{"formula": "EuIrRh", "sg": "Imma", "xc": "the free ion's multiplets", "theoretical free-ion effective moment per f ion at 300 K [μ_B]": 3.1}